{"formula": "GeSi", "sg": "P21", "xc": "HSE06", "calculated bandgap [eV]": 1.00, "observed": "Si0.5Ge0.5 (alloy, amorphous): optical gap 1.45 eV (film, hydrogenated a-Si,Ge:H, about 50 at.% Ge, glow discharge, Tauc plot)"}
{"formula": "FeSb2 (iron diantimonide)", "sg": "Pnnm", "xc": "PBEsol", "formation enthalpy [eV per atom]": -0.08, "observed": "formation enthalpy -15.1 kJ/mol, or -0.0522 eV/atom (298 K)"}
{"formula": "Mn3N (10-10)", "sg": "P6_322", "xc": "r2SCAN", "surface energy per unit area [J/m2]": 1.48}
{"formula": "InSi2P", "sg": "P2_1", "xc": "r2SCAN", "clamped-ion permittivity ε_∞ computed with the r2SCAN functional": 12.26}
{"formula": "MgNbCoB6", "sg": "Pmma", "case": "spin-orbit: if heavy", "xc": "anisotropic Eliashberg theory in r2SCAN", "anisotropic Eliashberg Tc with the r2SCAN functional (incl. SOC correction, if any) [K]": 0.5}
{"formula": "CuCr5S8", "sg": "F-43m", "xc": "r2SCAN", "ρ_calc [g/cm³]": 3.91, "energy relative to the most stable decomposition products [meV per atom]": 15, "E_coh [eV per atom]": 4.16, "density of states at the Fermi energy [per eV per atom]": 0.35}
{"formula": "NbTiCa2O6", "sg": "P2_1/c", "xc": "r2SCAN+rVV10", "ω_p (maximum over directions) [eV]": 3.32}
{"formula": "HfCrSbO6 (100)", "sg": "P4_2nm", "xc": "r2SCAN+U", "surface energy per unit area [J/m2]": 1.56}
{"formula": "NdCr19O48", "sg": "P1", "xc": "r2SCAN+U", "remark": "4f moments left out", "maximum atomic magnetic moment μ_max [μ_B]": 2.32, "magnetization [T]": 0.04, "magnetic energy difference ΔE = E_other − E_FM (lowest-energy other order) [meV per magnetic atom]": -12}
{"formula": "HfSc2NaO2N2", "sg": "R-3m", "xc": "r2SCAN+rVV10", "plasma energy (minimum over polarisation directions) [eV]": 0.35, "E_p,mid/E_p,max of the three principal plasma energies": 1, "fraction of incident solar radiation absorbed by a flat surface [%]": 53, "daylight transmittance at a film thickness of 10 nm [%]": 68, "negative of the ratio of the real to the imaginary part of the permittivity at 633 nm": 0.14, "633 nm reflectivity [%]": 42}
{"formula": "La2BiSbO4Se2", "sg": "Amm2", "xc": "r2SCAN", "ρ_calc [g/cm³]": 7.26, "energy relative to the most stable decomposition products [meV per atom]": 60, "E_coh [eV per atom]": 5.16}
{"formula": "PbRe2O6", "sg": "R-3m", "xc": "r2SCAN+rVV10", "current spin polarization P (majority minus minority) [%]": 0.00, "rms Fermi velocity [10⁵ m/s]": 4.43, "ħω_p (minimum over directions) [eV]": 0.92, "ρ × λ [10⁻¹⁶ Ω m²]": 28.7, "(ρλ)_min (best transport axis) [10⁻¹⁶ Ω m²]": 11.0, "resistivity–mean free path product along the least favorable axis [10⁻¹⁶ Ω m²]": 143.6}